Calculated properties

Crystal	Space group	System	Functional	Remark	Result
clean Si(001)-2×1	-	band of the bend of CH bonded to three Si (mixed with the scissor of AsH2 bonded to Si; 3 modes per cell) at the reacting site after the step AsH3(g) → AsH2* + H* (at the two atoms of one dimer (bare Si and bare C)), 2.4 nm² cell	r²SCAN+rVV10	the product may have lower forms	relative contribution of the named vibration to the band 68 %
amorphous In-Zn oxide (In:Zn = 1:3)	-	10 O atoms (those within 4 Å of the defect) at interstitial H (charge -1; as H on metal; nearest metals Zn at 1.7 Å, In at 1.9 Å, Zn at 2.2 Å, In at 2.5 Å and Zn at 2.9 Å)	r²SCAN	not checked against measurements; a learned potential made the glass; usually not the lowest form at this charge; without the cell's charged background, about 0.2 eV higher per unit of positive charge	mean initial-state ΔEB(O 1s) relative to the same atoms with no defect -0.20 eV
low quartz (silicon dioxide)	-	Zr replacing Si next to a native O interstitial (Zr_Si–O_i), charge -1, spin 1/2, about C1 symmetry, nucleus: O with 1 Si at 1.68 Å and 1 Zr at 2.05 Å, part of the defect, 2.04 Å from the atom with the most spin	r²SCAN on HSE06 geometries	in a test radical the isotropic part was over 25% off the all-electron value	isotropic ¹⁷O HFCC -48.2 MHz; uniaxial hyperfine constant b of the oxygen-17 nucleus (A∥ = a + 2b) -72.7 MHz
amorphous In-Ga-Zn oxide (In:Ga:Zn = 1:3:6)	-	Ga atom (bonded to 4 O; 3.43 Å from the defect) at two interstitial H from a split H2 (charge 0; as one H on metal and a hydroxyl; the metals nearest to either H are Zn at 1.7 Å, Zn at 1.8 Å, Ga at 2.3 Å, Zn at 2.5 Å and In at 2.7 Å)	r²SCAN	such values missed their lab check; a learned potential made the glass; the sign means little, as η is near 1	⁷¹Ga NMR quadrupolar coupling parameter C_Q -12.6 MHz; asymmetry parameter η of the electric field gradient tensor 0.96
interstitial S in the Pd(100) subsurface	-	1.6 S atoms/nm², most stable site 2.15 to 4.3 Å deep	RPBE on rescaled rev-vdW-DF2 geometries	the same calculation in rev-vdW-DF2 missed its lab check on pure metals	absorption energy (μ_S = E(H2S) − E(H2), gas-phase references, exothermic negative) 0.37 eV; energy relative to the S adatom 2.27 eV
ferroelectric orthorhombic hafnium dioxide	-	C replacing O next to a H interstitial (C_O–H_i), charge 0, spin 1/2, on the O site with 3 Hf at a mean 2.10 Å, about C1 symmetry	PBEsol on HSE06 geometries	this charge is never the stable one; the electron may be partly the host's own	net spin magnetization summed over all C sites 0.60 electrons; net spin magnetization summed over all H sites 0.05 electrons; net spin magnetization summed over all Hf sites 0.12 electrons; net spin magnetization summed over all O sites 0.23 electrons
cubic carbon (C)	Fd-3m	Pt interstitial (Pt_i), in the lowest form on its migration path	PBEsol	a rival form or path lies close; the same calculation in r2SCAN missed its lab check	algebraically smallest eigenvalue of Pij, the elastic dipole tensor, in the 0 charge state (positive if the crystal expands) 50.9 eV; middle principal value of the elastic dipole tensor Pij at q = 0 (positive = expands the crystal) 58.8 eV; largest principal value of the elastic dipole tensor in charge state 0 (positive for lattice expansion) 93.4 eV
cubic ruthenium metal (Ru)	Fm-3m	in biaxial tension in (100), equal strains in the plane, free along its normal	PBEsol	past the first instability in r2SCAN	average biaxial true stress at 6% equibiaxial strain 26.2 GPa; average biaxial true stress at 8% equibiaxial strain 31.9 GPa; average biaxial true stress at 10% equibiaxial strain 35.3 GPa; average biaxial true stress at 11.3% equibiaxial strain 36.1 GPa; average biaxial true stress at 12% equibiaxial strain 36.1 GPa; average biaxial true stress at 12.5% equibiaxial strain 35.5 GPa
reactant complex (RC) for the abstraction Pt(CH3)2(CO)2(g) + CH3(g) → Pt(CH2)(CH3)(CO)2(g) + CH4(g)	-	doublet	ωB97X-D3(BJ)	-	d(C–H) for the bond broken by the reaction 1.10 Å; Mayer bond order (MBO) of the C–H bond cleaved during the reaction 0.95; C–H separation for the bond created by the reaction 2.88 Å; Mayer bond index of the C-H bond that the reaction creates 0.00
CuAu-I Ga0.5Al0.5As	-	Ce replacing Al (Ce_Al), an ordered alloy, with the pure elements as reservoirs	rev-vdW-DF2 with HSE06 band edges	not checked against measurements	defect formation energy at mid-gap 1.29 eV; energetically most favorable charge state, Fermi level halfway between VBM and CBM 0.00 e
amorphous gallium-zinc oxide (1:1 Ga:Zn)	-	O atom (bonded to 2 Ga and 2 Zn; 3.65 Å from the defect) at interstitial H (charge -1; as a hydroxyl; nearest metals Zn at 2.4 Å, Ga at 2.5 Å, Ga at 2.6 Å, Zn at 2.7 Å and Ga at 3.0 Å)	r²SCAN	such values missed their lab check; a learned potential made the glass; metals trap two of the electrons; includes a lasting rearrangement of the glass	nuclear quadrupole coupling constant C_Q of ¹⁷O 2.17 MHz; asymmetry parameter η of the electric field gradient tensor 0.66
single Sr atom on freestanding 1H-MoSe2 monolayer with an Se divacancy formed by removing the top and bottom Se atoms of one column	-	at the transition state for passing through	r²SCAN+rVV10	-	E_def of the sheet 4.50 eV
amorphous 2:3:1 indium-gallium-zinc oxide	-	In atom (bonded to 6 O; 3.65 Å from the defect) at interstitial H (charge -1; as a hydroxyl; nearest metals Ga at 2.3 Å, Ga at 2.3 Å, Ga at 2.7 Å, In at 2.8 Å and In at 2.9 Å)	r²SCAN	not checked against measurements; a learned potential made the glass; metals trap two of the electrons, and in HSE06 such forms are almost never as stable as charge +1; without the cell's charged background, about 0.2 eV higher per unit of positive charge; with the core hole its sign may differ	In 1s binding energy shift in the initial-state approximation, relative to the In mean in the pristine film -0.03 eV; defect-induced initial-state shift in the In 1s binding energy of the same atom -0.02 eV
CH3CH(CH3)OH on Ir(111) in the presence of preadsorbed acac (3.1 ligands/nm²)	-	1.61 nm² cell, acac: acetylacetonate	RPBE//rev-vdW-DF2	the same calculation in rev-vdW-DF2 missed its lab check on clean surfaces; the layer has a lower arrangement that the search missed; the search may have missed a lower arrangement of the layer; the clean surface's cell may differ in width; it binds differently on the clean surface	adsorption energy relative to that on the clean surface (positive = destabilized) 1.34 eV
I/CoSi(100) (Co/Si termination, Si precoverage 13.7 nm⁻²)	-	1.17 nm² cell	rev-vdW-DF2	this method missed its lab check on clean surfaces	Ead (negative = bound) -2.66 eV; adsorption energy relative to that on the clean surface (positive = destabilized) 0.05 eV
Ir(CH2CHCH) on Si-terminated IrSi(011) (cell axes b < a < c) pre-covered with 15.3 Si/nm²	-	1.57 nm² cell	r²SCAN+rVV10//rev-vdW-DF2	the same calculation in rev-vdW-DF2 missed its lab check on clean surfaces; the surface itself rearranges; the layer is metastable	formation energy w.r.t. Ir(s) + CH4(g) + H2(g) 1.56 eV
the gas-phase oxidative addition IrCp(CO) + HBr → IrHCpBr(CO)	-	-	ωB97M-V//ωB97X-D3(BJ)	this method missed its lab check on activation energies; strong spin-orbit coupling is left out	298 K activation enthalpy for the triplet channel measured from the separated-reactant asymptote -23.1 kJ/mol
amorphous 2:1:2 indium-gallium-zinc oxide	-	O atom (bonded to 2 In and 2 Ga; 3.41 Å from the defect) at interstitial H (charge +1; as a hydroxyl; nearest metals Zn at 2.5 Å, Zn at 2.5 Å, Ga at 2.5 Å, In at 2.7 Å and In at 3.2 Å)	LAK on r²SCAN geometries	such values missed their lab check; a learned potential made the glass	nuclear quadrupole coupling constant C_Q of ¹⁷O 1.74 MHz
an N vacancy near the interface of Si3N4 on the polar faces of GaN	-	2.2 Å into the amorphous Si3N4 from interface 2, the N face, (000-1), of GaN against Si3N4, at a site bonded to 3 Si, Fermi level at the VBM of GaN, against N2 molecules	r²SCAN	one site in one model; a nearby site is lower; a lower state of another sort isn't counted; its rebonding leaves an atom further out short of a bond; not checked against measurements	E_f (q = +3) -2.18 eV
amorphous Ga-Zn oxide (Ga:Zn = 1:5)	-	O atom (neighbours Zn at 1.88 Å (which has 4 O), Zn at 1.97 Å (4 O), Zn at 2.01 Å (4 O), Zn at 2.06 Å (4 O)), defect-free, quenched sample 1, 1 eV broadening, energy scale calibrated to ZnO's measured peak	r²SCAN with a full core hole	not checked against measurements; a learned potential made the glass	σ_peak (O K-edge absorption, 1st of 3 peaks) 1.21 Mb; X-ray absorption cross-section σ at the 2nd of 3 O K-edge peaks 0.38 Mb; maximum cross-section of the 3rd of 3 peaks in the O K-edge absorption spectrum 0.43 Mb
4H-SiC	P63mc	Be on Si's site next to interstitial F, in its lowest form at each charge	r²SCAN	not checked against measurements	lowest of the three principal elastic dipole components, charge -1, Fermi level pinned to the VBM (positive = lattice dilation) 0.9 eV; second-largest principal value of the elastic dipole tensor Pij at q = -1 with the Fermi level at the valence band edge (positive sign for expansion) 3.6 eV; largest elastic dipole eigenvalue at charge -1, Fermi energy at the valence-band maximum (positive if the lattice expands) 30.0 eV
β-gallia	C2/m	Mg replacing Ga next to a Ga vacancy (Mg_Ga–V_Ga), on the Ga site with 4 O neighbours at a mean 1.84 Å and the Ga site with 6 O neighbours at a mean 2.00 Å, net spin 2 μB at charge -2 and 1 μB at charge -3, in a metastable form at charge -2	HISS	the pair isn't bound at some charges; an unsure charge correction; its two charges lie on unlike sites; such values missed their lab check	vertical photoluminescence energy for electron capture at charge -2 1.37 eV; E_abs for electron photoemission to the conduction band from q = -3 (vertical) 4.41 eV
hexagonal molybdenum monocarbide (MoC)	P-6m2	Ta interstitial (Ta_i)	optB86b-vdW on r²SCAN geometries	not checked against measurements; it pushes an atom of Mo off its site	solution energy of Ta relative to bulk Ta 8.24 eV
hexagonal vanadium mononitride (VN)	P-6m2	vacancy-mediated migration of Nb, on V's site, paired with a vacancy of V, rich limits set by the pure elements or spontaneous vacancies, ignoring other compounds	RPBE on r²SCAN geometries	the same calculation in r2SCAN missed its lab check; diffusion in real samples may be far faster	V-rich activation energy for diffusion via equilibrium vacancies 6.31 eV; N-rich activation energy for diffusion via equilibrium vacancies 4.36 eV
cleavage of the Si–N bond of the silicon nitride cluster model Si(OH)3-NH2 by HF in aqueous solution	-	6 further explicit waters, etchant at 1 mol/L, associative path	ωB97M-V/SMD//B3LYP-D4	this method missed its lab check; the change with temperature is unreliable; ωB97M-V's Si-N barriers are far below those from measured etch rates	Gibbs free energy of activation ΔG‡ at 80 °C for the greatest climb from the reactants or any previously reached minimum 30.4 kJ/mol; per-bond log10 TST rate (rate in s⁻¹) for 1 M etchant at T = 80 °C 8.4
interstitial O near the interface of HfO2 on Si(001)	-	0.9 Å into the Si from interface 2, the lower (001) face of Si against HfO2, bonded to 2 Si at charge 0, bonded to 2 Si at charge -2	HSE06	one site in one model; its rebonding leaves an atom further out short of a bond	total spin magnetic moment (q = -1) 1 μ_B; distance from the O atom to its nearest bonded neighbor, Si, in the -1 charge state 1.700 Å; net atomic charge on the O atom from IAO population analysis, charge state -1 -0.95 e; max. Hirshfeld spin per atom (Si, q = -1) 0.27 μ_B
S adatoms on the stepped Rh(211) surface	-	1.4 S atoms/nm², most stable site	rev-vdW-DF2	-	largest shift in a host atom's position 0.06 Å; E_strain(host) 0.05 eV
(0001) surface of β-Si3N4 terminated by NH2 (6.0 nm⁻²) and NH (6.0 nm⁻²)	-	etch step (*N)2(*NH)Si(OCH3) + HF(g) → (*N)2(*NH)SiF + CH3OH(g) (HF replacing OCH3), 1.50 nm² cell	transition-state theory on r²SCAN+rVV10	this method missed its lab check on barriers	common logarithm of the rate coefficient in s⁻¹ for crossing the barrier from the adsorbed state at 25 °C -22.8; common logarithm of the rate coefficient in s⁻¹ for crossing the barrier from the adsorbed state at 250 °C -7.9; common logarithm of the rate coefficient in s⁻¹ for crossing the barrier from the adsorbed state at 600 °C 0.0
gas-phase reaction Ir(Me-amd)3 → Ir(Me-amd)2 + Me-amd	-	Me-amd: N,N'-dimethylacetamidinato	a collision-limit estimate on r²SCAN-D4//PBE0-D3(BJ)	not checked against measurements	upper limit of log10 k∞ (k∞ in s⁻¹) at 400 °C 1.1
hexagonal Al1 C1 Ti2	P6_3/mmc	interstitial F diffusion	PBEsol on rescaled r²SCAN geometries	not checked against measurements	migration energy for three-dimensional diffusion excluding zero-point energy 5.07 eV; ZPE-corrected 3D migration barrier (ZPE from r2SCAN) 5.08 eV
amorphous indium-zinc oxide (2:1 In:Zn)	-	In atom (bonded to 5 O; to 6 O without the defect; 3.92 Å from the defect) at an O vacancy holding one H (charge +1; as H on metal; the missing O was bonded to 3 In and 1 Zn; nearest metals In at 1.9 Å, In at 2.3 Å, In at 2.3 Å, Zn at 2.7 Å and In at 3.3 Å)	r²SCAN	such values missed their lab check, which had only other elements; a learned potential made the glass	¹¹⁵In NQCC (C_Q) -282 MHz; asymmetry parameter η of the electric field gradient tensor 0.84
bilayer of GaSe-type Ga2SSe (Se-Ga-Ga-S from the bottom) on ZrS2 sliding from AbC AccA to AbC BaaB stacking	-	sites lettered from the bottom, anions in capitals, strained to a common lattice	LDA	not checked against measurements; the LDA lacks long-range dispersion	interlayer binding energy (in AbC AccA stacking) 11.47 meV/Å²